First-principles data

formula	space group	case	functional	result
LaPtCu2	R3m	on the lattice of LaNiCu2	PBEsol	softest optical mode frequency at q = 0 (negative if unstable) 94.47 cm^-1
Ag3AsO4 (silver(I) arsenate)	P-43n	-	r2SCAN	softest optical mode frequency at q = 0 (negative if unstable) -27.87 cm^-1
Pd2Ag2Al	I4/mmm	-	PET-MAD-S 1.6 (machine-learned potential)	softest optical mode frequency at q = 0 (negative if unstable) 82.79 cm^-1
Ra2LaMoO6	Fm-3m	-	PET-MAD-S 1.6 (machine-learned potential)	softest optical mode frequency at q = 0 (negative if unstable) -25.83 cm^-1
InAlGa2S6	Cm	-	HSE06	softest optical mode frequency at q = 0 (negative if unstable) 23.35 cm^-1
Mg3GeN	Pm-3m	-	PET-MAD-S 1.6 (machine-learned potential)	softest optical mode frequency at q = 0 (negative if unstable) 156.9 cm^-1
HfRhSi2	Pmn21	-	PET-OMat-S (machine-learned potential)	softest optical mode frequency at q = 0 (negative if unstable) 92.45 cm^-1
3R-NbSe2	R3m	-1% biaxial strain in the (0001) plane	BEEF-vdW	softest optical mode frequency at q = 0 (negative if unstable) 125.6 cm^-1
AlBP2	P-4m2	-	HSE06	softest optical mode frequency at q = 0 (negative if unstable) 117.0 cm^-1
LaZrGe	P4/nmm	-	PBEsol	softest optical mode frequency at q = 0 (negative if unstable) 66.17 cm^-1
ordered Ga0.2Al0.8N	Immm	-	PET-OMat-S (machine-learned potential)	softest optical mode frequency at q = 0 (negative if unstable) 150.2 cm^-1; orientation-averaged phonon thermal conductivity at 300 K 20.86 W/(m·K); direction-averaged lattice contribution to the thermal conductivity at 300 K with every element isotopically pure 20.96 W/(m·K)
ordered Hg0.2Zn0.8Te	R3m	uniaxially strained by +1.5% along [1-100]	PBEsol	softest optical mode frequency at q = 0 (negative if unstable) 20.71 cm^-1
GaAlP2	P-4m2	-2.4% biaxial strain in the (110) plane	PBEsol	softest optical mode frequency at q = 0 (negative if unstable) 88.51 cm^-1; orientation-averaged phonon thermal conductivity at 300 K 39.07 W/(m·K); lattice thermal conductivity perpendicular to the c axis at 300 K 44.12 W/(m·K); c-axis phonon thermal conductivity κph at T = 300 K 28.98 W/(m·K); direction-averaged lattice contribution to the thermal conductivity at 300 K with every element isotopically pure 40.09 W/(m·K)
Sr3InO	Pm-3m	-	HSE06	softest optical mode frequency at q = 0 (negative if unstable) 79.95 cm^-1
PtNi2Ga	P4/mmm	-	r2SCAN	softest optical mode frequency at q = 0 (negative if unstable) 114.8 cm^-1
CsRbIn2O2	Cm	-	LDA	softest optical mode frequency at q = 0 (negative if unstable) 54.57 cm^-1